Ni2In3 (space group P-3m1), +1.6% uniaxial strain along [11-20] / PBEsol+DMFT / largest long-lived d-shell local moment in the paramagnetic state 0.035 μ_B / maximum equal-time d-shell moment 0.955 μ_B / m*/m_band 1.218
HfCuAg (space group I4mm) / LAK / E_form 0.09 eV/atom
WSSe (space group R3m, #160), (0001) plane strained biaxially by +1% / HSE06+D3(BJ) / volume per atom 17.9 Å^3/atom
Si2Ge3C (space group Cm) / r2SCAN+SOC / mean density of states in a window of roughly ±0.2 eV centred on EF 0.060 states/eV per atom
AsTeS2 (space group P1, #1) / r2SCAN+D3(BJ) / conduction-band effective mass 0.36 m_0
Ba2SeH2 (space group I4/mmm, #139) / BEEF-vdW / Hill shear modulus 15.57 GPa / E_Hill 40.15 GPa / c11 72.94 GPa / c12 8.53 GPa / c13 16.31 GPa
Bi2AsP5S12 (space group Pm, #6) / DFT-LDA (remark: doubtful: it includes the strain energy of another functional's geometry) / mixing energy relative to BiAs3S6 and BiP3S6 in the P21/m structure 2.107 meV atom⁻¹
Sr4ZnCdBi4 (space group Cm), +3.6% biaxial strain in the (001) plane / MACE-MPA-0 (machine-learned potential) / volume per atom 36.0 Å^3/atom